Simulation summary

Formula  Case  Theory  Remark  Contrib. of named motion to band [%]
OH-terminated α-cristobalite SiO2(101) with 4.9 single Si-OH groups per nm²  band of the Hf-O stretch of OH bonded to Hf (mixed with the motion of the slab's own bonds; the highest in wavenumber of 3 such; one mode per cell) at the reacting site before the step Hf-O-H* + SiCl4 → Hf-O-SiCl3* + HCl (earlier: HfCl4 binds at O-H and loses Cl as HCl, then H2O replaces the grafted group's Cl with OH, releasing HCl (three times)), 1.6 nm² cell  r2SCAN+rVV10  less sure, as it couples to atoms that were held  66
H-passivated Si(100)-2×1 surface made up of H–Si–Si–H dimers  band of the skeletal bend at N bonded to two C and Hf (mixed with the skeletal bend at Hf bonded to three N and Si; Hf-N stretch of N bonded to two C and Hf; the lower in wavenumber of 2 such; one mode per cell) at the reacting site after the step Si-H* + Hf(NEtMe)4 → Si-Hf(NEtMe)3* + HNEtMe, 1.2 nm² cell  r2SCAN+rVV10  the product may have lower forms  37
clean β-Si3N4(0001) slab  band of the Si-N stretch of N bonded to Hf and two Si (mixed with the Hf-N stretch of N bonded to Hf and two Si; skeletal bend at Si bonded to four N; one mode per cell) at the reacting site after the step Hf(NEtMe)4 → Hf(NEtMe)3* + NEtMe*, 1.5 nm² cell  r2SCAN+rVV10  the product may have lower forms; less sure, as it couples to atoms that were held  34
hydroxylated monoclinic HfO2(-111), with 2.3 terminal OH and 2.3 bridging OH per nm²  band of the Hf-O stretch of OH bonded to Hf (mixed with the torsion of OH bonded to Hf; 2 modes per cell) at the reacting site before the step O-H* + HfI4 → O-HfI3* + HI, 1.3 nm² cell  r2SCAN+rVV10  less sure, as it couples to atoms that were held  71